| Crystal | Symmetry | Case | Functional | Median free path ℓ of the phonons that carry heat [nm] | Median vg of heat-carrying phonons [km s⁻¹] | Median phonon lifetime (heat-carrying modes) [ps] |
|---|---|---|---|---|---|---|
| gaspéite (nickel carbonate) | - | for T = 600 K | r²SCAN+U | 11 | 3.8 | 2.6 |
| NaZnF3 | Pnma | at 300 K | r²SCAN | 7.3 | 2.6 | 2.9 |
| mercury beryllium telluride (HgBeTe2) | Cm | for T = 300 K | r²SCAN+rVV10 | 39 | 1.7 | 23 |
| O14 P4 Sn3 | P2_1/c | for T = 600 K | r²SCAN | 9.9 | 1.9 | 4.7 |